Crystal; Symmetry; Method; Remark; net spin moment [μB per atom]
Se1 Te4 Zn5; #156; r2SCAN; -; 0.00
Hf1 O24 Ra8 Zr7; #139; r2SCAN; -; 0.00
Co16 Fe1 Ge7 O32; #8; HSE06; the magnetic order is undecided; 0.79
Mg32 Rh31 Si32 Ti1; #8; r2SCAN; the magnetic order is undecided; 0.01
Ir1 Te3 Y4; #65; r2SCAN+rVV10; -; 0.00
CaMn2F6; P42/mnm; r2SCAN+U; -; 0.00
DyPd4Si3; P4/mmm; r2SCAN; 4f moments left out; 0.00
In5Se; C2/m; r2SCAN; -; 0.00
Fe3(SO4)4·14H2O; #2; r2SCAN+rVV10; the magnetic order is undecided; 0.22
Cr11 Si24 V1; #22; r2SCANh; -; 0.00
Ba2CdAs2; Cmc21; HSE06+D3; -; 0.00
N2 P1 Ti4; #63; r2SCAN; -; 0.00
Cs2 S3 Sn1; #12; PBE0; -; 0.00
Ag8Hf4TaO4(PO4)7; P1; r2SCANh; -; 0.00
B2 K2 O10 Te1 Y2; #14; r2SCAN; -; 0.00
InCrO3; R3c; r2SCAN; -; 0.00
As2 Fe1 O6; #162; r2SCAN; -; 0.00
Cu2 Fe2 Ga1; #166; r2SCAN; -; 1.09
Au4 Cu1; #166; r2SCAN; -; 0.00
HgThN; P21/m; r2SCAN; -; 0.00
Cd1 Na1 O2 Rb1; #119; r2SCAN+rVV10; -; 0.00
Mn1 O8 Ta2 Zn2; #15; r2SCAN; -; 0.00
Zr3AlC; Cmcm; r2SCAN; -; 0.00
Ag2 Al2 S3 Te1; #5; r2SCAN+rVV10; -; 0.00
Cu1 Ge1 Hf1; #139; PBEsol; -; 0.00
indium antimonide-IV; #63; r2SCAN+rVV10; -; 0.00
Ga2 Mg1 N4 Sn1; #7; r2SCAN; -; 0.00
Sc5HfN6; C2/m; r2SCAN; -; 0.00
D022 Pd3Tl; -; r2SCAN; -; 0.00
P16 Pt16 W1 Y15; #42; r2SCAN; the magnetic order is undecided; 0.02
Sc3Cu2Ag; P4/mmm; r2SCAN+rVV10; -; 0.00
Ta2Nb3Mo2; R-3m; r2SCAN; -; 0.00